{"formula": "C15 Laves phase Pd2Ba", "case": "+0.8% biaxial strain in the (001) plane", "xc": "PET-MAD-S 1.6 (machine-learned potential)", "strain energy per atom [meV/atom]": 0.232, "half-trace of the in-plane stress tensor (compression negative) [GPa]": 0.282}
{"formula": "monoclinic NiTi7Si8", "sg": "No. 6", "case": "-0.75% biaxial strain in the (001) plane", "xc": "PET-OMat-S (machine-learned potential)", "strain energy per atom [meV/atom]": 1.467, "half-trace of the in-plane stress tensor (compression negative) [GPa]": -2.131}
{"formula": "σ-Ta2Al", "sg": "P42/mnm", "case": "-0.5% uniaxial strain along [110]", "xc": "EAM (force field)", "strain energy per atom [meV/atom]": 0.171, "σ_uniaxial (tensile > 0) [GPa]": -0.623}
{"formula": "tetragonal NbZrO4", "sg": "No. 123", "case": "+3.38% shear strain between [110] and [001]", "xc": "MACE-MPA-0 (machine-learned potential)", "strain energy per atom [meV/atom]": 1.536, "tangential stress [GPa]": 1.315}
{"formula": "Li4AuCuSb2", "sg": "R3m", "case": "+3% biaxial strain in the (0001) plane, other dimensions held", "xc": "PET-OMat-S (machine-learned potential)", "strain energy per atom [meV/atom]": 11.84, "half-trace of the in-plane stress tensor (compression negative) [GPa]": 3.424}
{"formula": "w-BN", "sg": "No. 186", "case": "+3% uniaxial strain along [0001], other dimensions held", "xc": "PBE+D3(BJ)", "strain energy per atom [meV/atom]": 15.95, "σ_uniaxial (tensile > 0) [GPa]": 27.81}
{"formula": "C14 Laves phase Fe2Nb", "sg": "No. 194", "case": "-4.5% biaxial strain in the (0001) plane, other dimensions held", "xc": "MEAM (force field)", "strain energy per atom [meV/atom]": 84.62, "half-trace of the in-plane stress tensor (compression negative) [GPa]": -24.76}
{"formula": "cubic ZnMg3O4", "sg": "No. 221", "case": "+0.5% uniaxial strain along [110]", "xc": "PBE+U", "strain energy per atom [meV/atom]": 0.087, "σ_uniaxial (tensile > 0) [GPa]": 1.325}
{"formula": "hexagonal Ru3Hf3As2P", "sg": "No. 174", "case": "-1.5% biaxial strain in the (11-20) plane", "xc": "PET-MAD-S 1.6 (machine-learned potential)", "strain energy per atom [meV/atom]": 7.419, "half-trace of the in-plane stress tensor (compression negative) [GPa]": -5.190}
{"formula": "Li6PBi", "sg": "P-6m2", "case": "-1.5% biaxial strain in the (0001) plane", "xc": "PBE", "strain energy per atom [meV/atom]": 2.575, "half-trace of the in-plane stress tensor (compression negative) [GPa]": -1.536}
{"formula": "AlIn2GaN4", "sg": "Cm", "case": "+1.5% shear strain between [010] and [100]", "xc": "PET-MAD-S 1.6+D3(BJ) (machine-learned potential)", "strain energy per atom [meV/atom]": 0.726, "tangential stress [GPa]": 1.162}
{"formula": "CaHBr", "sg": "P4/nmm", "case": "+2% biaxial strain in the (001) plane", "xc": "PBE+D3(BJ)", "strain energy per atom [meV/atom]": 2.659, "half-trace of the in-plane stress tensor (compression negative) [GPa]": 1.062}
{"formula": "monoclinic GaAsP2Se6", "sg": "No. 4", "case": "-1% biaxial strain in the (100) plane", "xc": "PBEsol", "strain energy per atom [meV/atom]": 0.679, "half-trace of the in-plane stress tensor (compression negative) [GPa]": -0.402}
{"formula": "orthorhombic Sn8S2Se3Te3", "sg": "No. 25", "case": "+2% biaxial strain in the (010) plane", "xc": "SevenNet-0 (machine-learned potential)", "strain energy per atom [meV/atom]": 3.085, "half-trace of the in-plane stress tensor (compression negative) [GPa]": 0.818}
{"formula": "zinc-blende InAs", "sg": "F-43m", "case": "+1% biaxial strain in the (001) plane", "xc": "PET-OMat-S (machine-learned potential)", "strain energy per atom [meV/atom]": 1.222, "half-trace of the in-plane stress tensor (compression negative) [GPa]": 0.676}
{"formula": "tetragonal AlInP2", "sg": "No. 115", "case": "-0.8% biaxial strain in the (001) plane", "xc": "r2SCAN", "strain energy per atom [meV/atom]": 1.068, "half-trace of the in-plane stress tensor (compression negative) [GPa]": -0.939}